{"formula": "HfF4(100)", "case": "reaction Hf(C2H5)* + 3 F* → Hf vacancy + HfF3(C2H5)(g) at a top Hf atom (originally bonded to 6 F), 1.52 nm² cell", "xc": "ωB97M-V//r2SCAN+rVV10", "remark": "not checked against measurements", "desorption energy of the etch product [eV]": 3.85}
{"formula": "YF3(010)", "case": "reaction Y(TMEDA)* + 3 F* → Y vacancy + YF3(TMEDA)(g) (TMEDA = tetramethylethylenediamine) at a top Y atom (originally bonded to 8 F), A = 1.66 nm² per surface cell", "xc": "ωB97M-V//r2SCAN+rVV10", "remark": "not checked against measurements", "desorption energy of the etch product [eV]": 5.76}
{"formula": "Cl-covered monoclinic HfO2(-111), 9.2 Cl atoms/nm²", "case": "reaction Hf(Me2amd)2* + 2 Cl* → Hf vacancy + HfCl2(Me2amd)2(g) (Me2amd = N,N'-dimethylacetamidinate) at a top Hf atom (originally bonded to 4 O and 3 Cl), A = 1.31 nm² per surface cell", "xc": "ωB97M-V//r2SCAN+rVV10", "remark": "not checked against measurements; includes the strain of a crowded layer; may include a rearrangement of the surface", "desorption energy of the etch product [eV]": 2.40}
{"formula": "ZnF2(110)", "case": "reaction ZnI2* → Zn vacancy + ZnI2(g) at a top Zn atom (originally bonded to 5 F), A = 1.65 nm² per surface cell", "xc": "rev-vdW-DF2//r2SCAN+rVV10", "remark": "not checked against measurements; a state may be metastable", "desorption energy of the etch product [eV]": 2.05}
{"formula": "F-terminated wurtzite ZnO(10-10) with 11.9 F/nm²", "case": "reaction Zn(NH2)2* → Zn vacancy + Zn(NH2)2(g) at a top Zn atom (originally bonded to 4 F and 1 O), A = 1.34 nm² per surface cell", "xc": "r2SCAN+rVV10", "remark": "not checked against measurements; the surface is metastable, as it has a lower form", "desorption energy of the etch product [eV]": 3.47}
{"formula": "LaCl3(10-10)", "case": "reaction La(TMEDA)* + 3 Cl* → La vacancy + LaCl3(TMEDA)(g) (TMEDA = tetramethylethylenediamine) at a top La atom (originally bonded to 8 Cl), 1.96 nm² cell", "xc": "r2SCAN+rVV10", "remark": "not checked against measurements; a state may be metastable", "desorption energy of the etch product [eV]": 3.91}
{"formula": "fluorinated β-Ga2O3(010), with 11.6 F per nm²", "case": "reaction Ga(Me2amd)2* + F* → Ga vacancy + GaF(Me2amd)2(g) (Me2amd = N,N'-dimethylacetamidinate) at a top Ga atom (originally bonded to 3 F and 2 O), 1.37 nm² cell", "xc": "RPBE//r2SCAN+rVV10", "remark": "not checked against measurements; a state may be metastable; the surface is metastable, as it has a lower form", "desorption energy of the etch product [eV]": 1.06}
{"formula": "Co(0001) with an adatom", "case": "reaction Co(HCOO)* → Co(HCOO)(g) at the added Co atom (originally bonded to 3 Co), 1.31 nm² cell", "xc": "r2SCAN+rVV10", "remark": "not checked against measurements; a state may be metastable", "desorption energy of the etch product [eV]": 4.51}
{"formula": "bare CoO(100)", "case": "reaction Co(acac)2* + 2 H* (on O) → Co vacancy holding 2 H + Co(acac)2(g) at a top Co atom (originally bonded to 5 O), 1.42 nm² cell", "xc": "RPBE//r2SCAN+rVV10", "remark": "not checked against measurements; a structure isn't fully relaxed; another spin state is close in energy", "desorption energy of the etch product [eV]": -0.99}
{"formula": "CoCl2(10-14) with one added CoCl2 unit", "case": "reaction Co(py)2* + 2 Cl* → CoCl2(py)2(g) (py = pyridine) at the added Co atom (originally bonded to 4 Cl), 1.49 nm² cell", "xc": "RPBE//r2SCAN+rVV10", "remark": "not checked against measurements; its electronic state is in doubt", "desorption energy of the etch product [eV]": -0.15}
{"formula": "alpha-AlF3 (01-12) slab with one surplus AlF3 formula unit on the surface", "case": "reaction AlH3* → AlH3(g) at the added Al atom (originally bonded to 5 F), A = 1.92 nm² per surface cell", "xc": "ωB97M-V//r2SCAN+rVV10", "remark": "not checked against measurements", "desorption energy of the etch product [eV]": 2.20}
{"formula": "CuCl2(001)", "case": "reaction Cu(NH3)2* + 2 Cl* → Cu vacancy + CuCl2(NH3)2(g) at a top Cu atom (originally bonded to 4 Cl), A = 1.67 nm² per surface cell", "xc": "r2SCAN+rVV10", "remark": "not checked against measurements; a lower magnetic state may exist; a state may be metastable", "desorption energy of the etch product [eV]": 1.99}
{"formula": "SrF2(111)", "case": "reaction Sr(acac)* + F* → Sr vacancy + SrF(acac)(g) at a top Sr atom (originally bonded to 7 F), A = 1.29 nm² per surface cell", "xc": "RPBE//r2SCAN+rVV10", "remark": "not checked against measurements", "desorption energy of the etch product [eV]": 3.50}
{"formula": "ZrO2(-111) (monoclinic, fluorinated surface, 18.0 F/nm²)", "case": "reaction ZrCl4* → Zr vacancy + ZrCl4(g) at a top Zr atom (originally bonded to already come out onto the surface, 6.4 Å from its site, and has 6 F), rebuilt surface structure, A_cell = 1.33 nm²", "xc": "HSE06-D3(BJ)//r2SCAN+rVV10", "remark": "not checked against measurements; a state may be metastable; the surface has many rebuilt forms, and lower ones may exist; the surface is metastable, as it has a lower form", "desorption energy of the etch product [eV]": 2.19}
{"formula": "ZrF4 (β polymorph), (-111) surface", "case": "reaction Zr(py)* + 4 F* → Zr vacancy + ZrF4(py)(g) (py = pyridine) at a top Zr atom (originally bonded to 6 F), A = 1.80 nm² per surface cell", "xc": "RPBE//r2SCAN+rVV10", "remark": "not checked against measurements; a state may be metastable", "desorption energy of the etch product [eV]": 0.22}
{"formula": "bare bixbyite Y2O3(111) surface", "case": "reaction YCl3(TMEDA)* + 3 H* (on O) → Y vacancy holding 3 H + YCl3(TMEDA)(g) (TMEDA = tetramethylethylenediamine) at a top Y atom (originally bonded to 5 O), A = 1.94 nm² per surface cell", "xc": "r2SCAN+rVV10", "remark": "not checked against measurements; a state may be metastable", "desorption energy of the etch product [eV]": 4.49}